formula	space group	case	functional	remark	defect formation energy at mid-gap [eV]
SnGeO4	I41md	F_O, 8b site (0, 0.19, 0.73), under growth conditions most favorable to the defect	r²SCAN with HSE06 band edges	-	-0.81
luzonite Ga3AlAs4	-	As_Ga, defect formation energy minimized over growth conditions	r²SCAN with HSE06 band edges	further charges may be stable	1.58
rutile HfO2	P42/mnm	Hf vacancy, in the growth that favours it most	r²SCAN with HSE06 band edges	further charges may be stable	1.95
C10H6N2O4	P-1	H vacancy, site 2i at 0.07 0.11 0.45, in equilibrium with the phases into which the crystal would decompose	r²SCAN+rVV10 with HSE06 band edges	-	0.33
Zn3InGaO6	R3m	Li_Zn, 3a site at x = 0, y = 0, z = 0.12, growth conditions giving the lowest defect formation energy	r²SCAN with HSE06 band edges	-	1.22
Ag2CdSiSe3S	Cm	Al_Si, defect formation energy minimized over growth conditions	r²SCAN+rVV10 with HSE06 band edges	-	0.15
RuAsSe	P21	F on Se's site, site 2a at 0.35 0.88 0.88, in the growth that favours it most	r²SCAN with HSE06 band edges	-	1.65
Ag2AlBSe4	I-4	Si on B's site, in the growth that favours it most	r²SCAN with HSE06 band edges	-	1.17
double perovskite barium indium tantalate	-	Pm_In, defect formation energy minimized over growth conditions	r²SCAN with HSE06 band edges	further charges may be stable	0.43
Cu2In2Te3S	C2	F on Te's site, site 2a at 0 0.76 0, in the growth that favours it most	r²SCAN+rVV10 with HSE06 band edges	-	1.41
Mg2TaN3	C2/m	N_i, defect formation energy minimized over growth conditions	r²SCAN with HSE06 band edges	-	4.69
Ba2GeAs2	P21/c	C_As, at (0.24, 0.6, 0.66), Wyckoff 4e, for the growth condition that minimizes the defect's E_f	r²SCAN+rVV10 with HSE06 band edges	further charges may be stable	3.09